compound	case	method	remark	spin-up minus spin-down s-electron count in the atomic PAW sphere [electrons]	spin-up minus spin-down p occupancy of the atom's PAW sphere [electrons]
amorphous InGaZnO4	O atom (neighbours Ga at 1.85 Å (which has 4 O), Ga at 1.90 Å (3 O), Zn at 2.27 Å (5 O), In at 2.36 Å (5 O); 2.69 Å from the defect) at an O vacancy (charge +1; the missing O was bonded to 2 In and 1 Ga; nearest metals Ga at 1.9 Å, In at 2.1 Å, In at 3.0 Å, Ga at 3.7 Å and Ga at 3.7 Å)	LAK on r2SCAN geometries	a learned potential made the glass; it may ionize in a larger cell; this form is never the stable one in HSE06	0.014	0.071